Compound, System, Method, Remark, Apparent activation energy relative to the gas-phase reactant [eV]
reaction Ti(N(CH3)2)4* → Ti(N(CH3)2)3* + N(CH3)2* on Si-terminated C54-TiSi2(111) precovered with 17.6 Ti per nm², 1.82 nm² of surface per periodic cell, rev-vdW-DF2, "this method missed its lab check on clean surfaces' barriers; the barrier may be too high, as the path starts above the reactants' lowest state; the program warned about an electronic state", -2.98